Task: estimate the r²SCAN molecular dynamics result for a lattice B atom given an initial recoil energy in boron nitride (BN) (F-43m, #216) (bonded to 4 N, 184-atom cell at 0 K, kicked along [1 1 0.17], 28° from pointing at a bonded neighbour, on a line that passes 0.3 Å from the B atom 2.5 Å ahead) (remark: not checked against measurements; from the kinematics of one head-on collision with a free atom).
Answer: lowest Xe ion impact energy that can deliver the threshold recoil for any residual damage 175 eV and minimum incident electron energy to transfer the threshold displacement energy (any surviving defect) 202 keV